DFT results

DFT-HSE06 predicts that Ag₂PbCdTe₃S (Cm) has a calculated band gap of 0.00 eV.